Computed values

With HSE06, we obtain for Ge10Se17F6 (space group C2) a computed least direct gap of 2.37 eV.
With HSE06+D3, we obtain for BaSe2 (space group P63/mmc) a computed least direct gap of 2.55 eV, a computed band gap with spin-orbit coupling of 2.31 eV, a density of 4.34 g/cm³ and an energy above competing phases of 246 meV/atom. When BaSe2 (ThC2 type, C2/c) is measured, the density is 4.94 g/cm³ (X-ray diffraction).
With HSE06, we obtain for SrI2 (space group P42/mnm) a computed least direct gap of 4.83 eV, a computed band gap with spin-orbit coupling of 4.72 eV, a density of 3.82 g/cm³ and an energy above competing phases of 23 meV/atom. When SrI2 (Pbca) is measured, the density is 4549 kg/m³ (298 K).
Calculations on Cs4Ta7Se14 (space group #176) with r2SCAN yield a computed least direct gap of 0.44 eV and a computed band gap with spin-orbit coupling of 0.40 eV.